DFT (PBEsol) gives intermetallic Nb2RuCu3 (space group P63/mmc) a bulk modulus of 208 GPa.
MACE-MPA-0 (machine-learned potential) predicts that YCo2B2 (space group Fddd) has a bulk modulus of 162 GPa.